Within rev-vdW-DF2, an ordered monolayer of the phosphonic acid C6H7O3P (R-PO(OH)2 → RPO3H* + H*, R = phenyl, H* on a surface anion) on uncoated MgO(100) substrate (3.79 molecules/nm², 2 per cell) (remark: protons moved, so the layer isn't quite the equation's product; the molecules pull a cation off the surface, and may etch it) is found to have a mean molecule–substrate bond count of 3.5 per molecule and an average distance from the adsorbate's O to the surface Mg atoms it is bonded to of 2.10 Å.

Within rev-vdW-DF2, an ordered monolayer of the thiol C6HF5S (R-SH → RS* + ½ H2, R = pentafluorophenyl) on clean ruthenium (0001) surface (3.97 molecules/nm², 2 per cell) is found to have a mean molecule–substrate bond count of 3 per molecule and an average distance from the adsorbate's S to the surface Ru atoms it is bonded to of 2.33 Å.